First-principles data

| compound | space group | theory | mean electron effective mass [m_e] |
|---|---|---|---|
| YLuSb2O8 | C2 | PBEsol | 0.36 |
| SnPbLa2O6 | #146 | OFR2 | 1.57 |